Q: What does r²SCAN give for an O atom (bonded to 3 Ga; 2.77 Å from the defect) at an O vacancy holding one H (charge -1; as H on metal; the missing O was bonded to 1 In, 1 Ga and 1 Zn; nearest metals Ga at 1.7 Å, In at 2.0 Å, Zn at 2.2 Å, Ga at 3.2 Å and Ga at 3.7 Å) in amorphous mixed oxide of indium, gallium and zinc in the atomic proportions 1:4:1 (remark: such values missed their lab check; a learned potential made the glass; metals trap two of the electrons, and in HSE06 such forms are almost never as stable as charge +1)?
A: The ¹⁷O C_Q is 5.67 MHz and the electric field gradient asymmetry parameter is 0.22.

Task: estimate the r²SCAN result for an O atom (bonded to 2 In, 1 Ga and 1 Zn; 2.93 Å from the defect) at interstitial H (charge -1; as a hydroxyl; nearest metals Ga at 2.3 Å, Ga at 2.3 Å, Ga at 2.7 Å, In at 2.8 Å and In at 2.9 Å) in amorphous In-Ga-Zn oxide (In:Ga:Zn = 2:3:1) (remark: such values missed their lab check; a learned potential made the glass; metals trap two of the electrons, and in HSE06 such forms are almost never as stable as charge +1).
Answer: ¹⁷O C_Q 2.66 MHz and electric field gradient asymmetry parameter 0.88